Formula	Space group	Case	Method	Result
ScNbC₂	R3̄m	-	PBEsol	D(E) averaged from about 0.2 eV below to about 0.2 eV above EF 0.161 states/eV per atom; average electron speed at the Fermi level 5.358 10⁵ m/s
Ba₂Sb₂O₅	P2₁/c	(001) biaxial strain, ε∥ = +2%, ε⊥ = 0	r²SCAN	nearest-neighbor distance averaged over all atoms 2.147 angstrom; smallest first-neighbour distance of antimony 1.965 angstrom; distance from Sb to its farthest first-shell neighbor 2.121 angstrom
TaP	P6̄m2	-	MACE-MPA-0 (machine-learned potential)	cell volume per atom 15.4 Å3/atom
Ti₄Nb₄C₅	Cm	+2.4% (001) biaxial strain	PBEsol	cell volume per atom 12.9 Å3/atom